First-principles data

bond scission of adsorbed NH2N that gives NH2* and N* on rhodium (100); RPBE//rev-vdW-DF2 (remark: not checked against measurements); reaction energy (each species adsorbed separately): -1.33 eV